Simulation summary

Within r2SCAN+rVV10, ZnCr2ZrSe6 (Imma) is found to have a computed lowest direct bandgap of 0.87 eV.

Within HSE06 hybrid DFT, ZnTiN2 (P-4m2) is found to have a computed lowest direct bandgap of 4.02 eV.